| Compound | Space group | Theory | Distance to the next valence band [eV] |
|---|---|---|---|
| Ti3SnO7 | No. 11 | DFT-r2SCAN | 0.00 |
| Sn2SiSe4 | No. 8 | r2SCAN+rVV10 | 1.24 |
| Rb4K2Be2O5 | No. 12 | DFT-r2SCAN | 0.02 |
| Ag6Mo10O33 | No. 2 | DFT-r2SCAN | 0.01 |